First-principles data

Formula	System	Functional	Remark	log k (base 10, k in s⁻¹) for the surface reaction from the adsorbed state at 250 °C
methylated amorphous SiO₂ with 2.8 × 10¹⁴ Si-CH₃/cm² and 1.4 × 10¹⁴ OH/cm² (SiOCH model)	reaction O-H* + AlMe2(OiPr) → O-AlMe(OiPr)* + CH4 (AlMe2(OiPr) = isopropoxodimethylaluminium), 1.45 nm² cell, gas at 10 Pa	transition-state theory on HSE06-D3(BJ)//r²SCAN+rVV10	r2SCAN+rVV10 missed its lab check on sticking probabilities; one patch of a glass that a learned potential made; the slab may have a lower form; with estimated vibrations	6.2
amorphous Si₃N₄ film surface with NH₂ and NH site densities of 4.3 and 4.3 nm⁻², respectively	reaction N-H* + butanal → N-(butanal·H)*, 1.16 nm² cell, gas at 10 Pa	transition-state theory on optB88-vdW//r²SCAN+rVV10	r2SCAN+rVV10 missed its lab check on sticking probabilities; its edge-sharing tetrahedra may be unusually reactive; one patch of a glass that a learned potential made; the slab has a lower form; with estimated vibrations	3.9